DFT (PBEsol) run on orthorhombic Li₄K₂PSb (Pmm2, #25) finished: theoretical minimum direct energy gap = 0.746 eV